Simulation summary

## Fe2TcO5 (P-3c1, trigonal)
r²SCAN+U results
volume: 10 Å³/atom

## BeSc2SiO6(110) slab (P2_1/c, monoclinic)
DFT (r2SCAN) results
surface energy: 0.9 J/m2

## ZnV7O12 (P1)
r²SCAN+U results
bulk modulus: 207 GPa

## Nb3Mn5Al2 (I4/m, tetragonal)
DFT (r2SCAN) results
net moment: 1.1 μB/atom

## Mg2SiO4 (magnesium orthosilicate) (P1, triclinic)
an optimally tuned hybrid results
calculated band gap: 6.3 eV
measured: Mg2SiO4 (forsterite, Pnma): band gap = 8.4 eV (single crystal)

## WMo2O7 (P2_1/c, monoclinic)
r²SCAN+rVV10 results
remark: the magnetic order is undecided
largest atomic moment: 0.20 μB
magnetisation: 0.00 T
size of the spin polarisation at Fermi level: 0.00 %
lead of parallel spins over the best other order: -1 meV per magnetic atom

## MgMnScO4 (Imma, orthorhombic)
r²SCAN+U results
density: 3.91 g/cm³
energy above competing phases: 66 meV/atom

## MgMn2MoO6 (Ibca, orthorhombic)
r²SCAN+U results
energy of formation: -2.2 eV/atom

## BaSc2(SeO3)4 (P-1, triclinic)
r²SCAN+rVV10 results
bulk modulus: 47 GPa

## SrZnNiO3 (Pmmm, orthorhombic)
r²SCAN+U results
volume: 12 Å³/atom

## Mg2NiP2 (Cmmm, orthorhombic)
r²SCAN+rVV10 results
density: 3.46 g/cm³
energy above competing phases: 250 meV/atom
cohesive energy: 3.59 eV/atom
states at Fermi level: 0.20 per eV per atom

## Co2Ni (P-3m1), (01-11) surface
r²SCAN+rVV10 results
surface energy: 2.6 J/m2